Simulation summary

compound & space group & system & functional & lowest zone-center optical phonon frequency (negative if imaginary) [cm-1] \\
\hline
ScBAs$_{2}$ & Cm & - & MACE-MPA-0 (machine-learned potential) & 56.84 \\
WMoS$_{2}$Se$_{2}$ & - & 2D form & PET-MAD-S 1.6+D3(BJ) (machine-learned potential) & 120.8 \\